First-principles data

transition-state theory on optB88-vdW//r²SCAN+rVV10 predicts that the reaction C2H5O* + H* → EtOH at a full inhibitor layer of ethanol (bound by EtOH + OH* → C2H5O* + H2O; 3.4 per nm²) on amorphous SiO2 with 4.1 OH per nm² (1.45 nm² cell) (remark: r2SCAN+rVV10 missed its lab check on layers' densities and losses; a lower path may exist; one patch of a glass that a learned potential made; the adsorbed product is no minimum; the loss may only thin the layer; the products lie above the transition state; the slab has a lower form) has a log10 of the net rate per site in s⁻¹, ignoring competing reactions (150 °C) of -8.2, a log10 of the net rate per site in s⁻¹, ignoring competing reactions (250 °C) of -3.4, a log10 of the net rate per site in s⁻¹, ignoring competing reactions (350 °C) of -0.2 and a log10 of the net rate per site in s⁻¹, ignoring competing reactions (450 °C) of 1.8.